Calculated properties

[r2SCAN+rVV10] aniline adsorbed on amorphous Al2O3 with 7.2 OH per nm², molecularly adsorbed at 0.90 per nm² (remark: one small patch, and a learned potential made the glass; the surface is metastable, as it has a lower form): E_def,surf = 0.40 eV, deformation energy of the adsorbate = 0.06 eV, interaction energy of the deformed adsorbate and surface = -1.90 eV, non-local dispersion part of the adsorption energy = -0.40 eV
[G₀W₀@r2SCAN + r2SCAN+rVV10 relaxation energies] h-BN (space group P6_3/mmc), phosphorus-on-nitrogen substitution (remark: a charge may not be stable; may be too deep; the host's gap may be too narrow; not converged with the cell's size; not checked against measurements): transition level ε(-2/-1) measured from the VBM = 5.96 eV
[HSE06 hybrid DFT] beta-AgMgSb, structure optimized with r2SCAN: average carrier speed at the Fermi level = 6.93 ×10⁵ m/s
[r2SCAN+rVV10] polar Pca2₁ phase of HfO2 with 12.5 cat.% Y and F on 6.25% of anion sites, zero stress, one Hf28Y4O60F4 special quasirandom structure (SQS) (remark: not checked against measurements): mean high-frequency relative permittivity = 4.52
[scalar-relativistic r2SCAN] an isolated pair of neutral Mg and K atoms, lowest electronic state found: highest occupied orbital eigenvalue εH at 2.6 Å = -2.50 eV, highest occupied orbital eigenvalue εH at 2.8 Å = -2.50 eV, highest occupied orbital eigenvalue εH at 3 Å = -2.52 eV, highest occupied orbital eigenvalue εH at 3.25 Å = -2.55 eV, highest occupied orbital eigenvalue εH at 3.5 Å = -2.58 eV
[HSE06 hybrid DFT] Ge, substitutional ruthenium, neutral charge state (remark: from a small supercell, whose images affect the defect strongly): onsite force constant Φii of the ruthenium atom along any direction = 16.8 eV/Å²
[CCSD(T)//ωB97X-D3(BJ)] gas-phase dissociative electron attachment e⁻ + c-C4H2F4 → C4HF4 (SMILES FC1(F)[C]=CC1(F)F) + H⁻, parent molecule: 3,3,4,4-tetrafluorocyclobutene (remark: not checked against measurements): minimum energy thermochemically required for the reaction at 0 K = 4.27 eV
[rev-vdW-DF2//r2SCAN+rVV10] otherwise adsorbate-free Si(001)-2×1 at +1.5% in-plane strain, reaction PH2* → PH* + H* (decomposition of an adsorbed fragment; the group's H moves to a surface Si atom that is two bonds from its site, and its P atom bonds to a surface Si atom that is bonded to its site) at the two atoms of one dimer (Si-PH2 and Si-H), cell cross-section 2.44 nm² parallel to the surface (remark: not checked against measurements; a bare dimer is flat rather than buckled in some state; on this stretched face a flat dimer may be lower): reaction energy (ΔE_rxn) = 0.00 eV, ΔEr to the product at the lowest-energy site found = -0.52 eV
[vdW-DF2] hexafluorobutadiene adsorbed on bare Rh(111), molecularly adsorbed at 1.01 per nm² (remark: the same calculation in r2SCAN+rVV10 missed its lab check): binding energy to the surface (negative if bound) = -1.57 eV
[DD-r2SCAN] monoclinic ZrO2 (space group P2_1/c), osmium-on-zirconium substitution, M_tot = 1 μ_B at q = -3, M_tot = 0 μ_B at q = -4, metastable state at q = -4 (remark: one charge is never the lowest (negative U); it has rearranged away from the named sites): mass-weighted lattice relaxation ΔQ between the -3 and -4 charge states = 1.70 amu^½ Å, maximum displacement of any atom between the q = -3 and q = -4 geometries = 0.10 angstrom
[ωB97M-V/SMD//B3LYP-D4] Si-N bond breaking by H2O (H2SO4-assisted, aqueous, Si3N4 cluster model Si(NH2)3-N(SiH3)2), explicit solvation by 3 extra waters, 1 molar etchant in preassociated form, associative channel (remark: this method missed its lab check; probably overstates the barrier, as another protonated group would leave first; ωB97M-V's Si-N barriers are far below those from measured etch rates): Gibbs free energy barrier at 25 °C (largest rise from the reactants or any preceding minimum, including off-path minima) = 89.3 kJ mol⁻¹, decadic logarithm of the Eyring–Polanyi rate per bond in s⁻¹ at 25 °C with the pre-formed etchant complex at 1 mol dm⁻³ = -2.9
[r2SCAN+rVV10] Si(OEt)4 adsorbed on Mo(110), with half a layer of O in threefold hollows (2×1), molecularly adsorbed at 0.89 per nm² (remark: at best metastable, as a reacted form is lower in r2SCAN+rVV10): net Bader charge of the adsorbate = 0.02 e, ΔΦ_ads = -1.17 eV
[ωB97M-V//r2SCAN+rVV10] 1-dimethylamino-2-methyl-2-propanol adsorbed on α-cristobalite SiO2(101) with 4.9 single silanols per nm², molecularly adsorbed at 0.61 per nm² (remark: the same calculation in r2SCAN+rVV10 missed its lab check): binding energy to the surface (negative if bound) = -1.22 eV
[r2SCAN-D4//PBE0-D3(BJ)] the gas-phase reaction GaMe(OH)2 → Ga(OH)2 + Me (remark: not checked against measurements): bond-breaking enthalpy at 298 K = 290.7 kJ mol⁻¹
[r2SCAN+rVV10] amorphous-phase Si4O5N2, one Cl2 molecule, transition state at the bottleneck of one cell, in a ring of 6 Si, 1 N and 5 O atoms, centered 1.95 Å from the nearest atom of the unperturbed glass, shortest contact Cl–O 2.65 Å (remark: a learned potential made the glass; for the intact gas, which may also react with the glass): ω_harm of the guest (highest mode, fixed host) = 500 cm⁻¹, 2nd largest harmonic wavenumber of the guest species with the host immobilized = 280 cm⁻¹, guest harm. vib. freq. (3rd highest, glass fixed) = 240 cm⁻¹, 4th largest harmonic wavenumber of the guest species with the host immobilized = 230 cm⁻¹, 5th largest harmonic wavenumber of the guest species with the host immobilized = 170 cm⁻¹
[rev-vdW-DF2] IrF2 adspecies on the Si-terminated (011) surface of IrSi (cell axes b < a < c) (remark: some starts fell apart, so it may be short-lived): shortest adsorbate-to-substrate Ir–Si bond distance = 2.31 angstrom, nearest-neighbour distance from adsorbate Ir to surface Ir = 2.78 angstrom, longest intra-adsorbate Ir-F bond length = 1.94 angstrom